First-principles data

[DFT-HSE06] K2ZrTaO6 in Fm-3m, no. 225, +1.5% biaxial strain in the (001) plane: volume = 14 Å^3/atom
[DFT-PBEsol] IrPtAg2Al4 in P4mm: bulk modulus = 142 GPa
[PBEsol+D3(BJ)] indium(II) selenide (InSe), atomically thin sheet: electron affinity (EA) = 4.2 eV
[HSE06@PBE] InAl2P3 in Imm2, no. 44: calculated minimum direct band gap = 2.344 eV
[DFT-r2SCAN] Y2C3N6 in C2/m, no. 12, -2.4% biaxial strain in the (001) plane: volume = 12 Å^3/atom
[PBEsol+DMFT] Sr2RuFeO6 in C2/m, +1% uniaxial strain along [100], other dimensions held: calculated energy gap = 0.8 eV
[SevenNet-0 (machine-learned potential)] Gd3Se2F4 in I4/mmm, no. 139 (remark: without LO-TO splitting): highest optical phonon frequency at Γ = 306 cm-1
[DFT-r2SCAN] Ti8Si2C3N in Cm, +3% shear strain between [001] and [010]: average nearest-neighbor distance = 2.167 Å, shortest center-to-vertex distance in the N coordination polyhedron = 2.073 Å, maximum distance from N to its first-shell neighbors = 2.226 Å